orthorhombic TlKSO4 (Pnma, no. 62); DFT (PBEsol); cell volume per atom 16.1 Å^3/atom